First-principles data

r2SCAN+rVV10//rev-vdW-DF2 gives CHCOH adsorbed on Cu(111) (remark: the same calculation in rev-vdW-DF2 missed its lab check) an adsorption energy (negative values indicate binding) of -2.41 eV and a ΔE_f (vs. CH4(g), H2O(g), H2(g)) of 3.58 eV.